Computed values

DFT (r2SCAN) gives Bi4O4TeSe [No. 65] a mean atomic volume of 19.6 Å3/atom.
DFT (PBE) gives GeSi2N4 [No. 6] (-2.25% (010) biaxial strain) a lattice parameter a of 7.610 Å, a length of lattice vector b of 3.015 Å, a c lattice constant of 7.639 Å, a density ρ of 4.030 g/cm3, a mean nearest-neighbour (NN) spacing of 1.737 Å and a minimum first-shell coordination distance d_min of Ge of 1.808 Å.